Computed values

Q: What does HSE06 give for BaAg2O2 in I41/amd?
A: The theoretical lowest direct bandgap is 3.06 eV.

Task: estimate the r²SCAN result for KAlH4 in Pnma, orthorhombic.
Answer: theoretical energy gap 5.55 eV

Task: estimate the r2SCAN+rVV10 result for CdZnSeS in R3m, rhombohedral.
Answer: bulk modulus K 65 GPa

Task: estimate the PBEsol result for the (210) surface of TaFeGe in Pnma (no spin).
Answer: WF 4.66 eV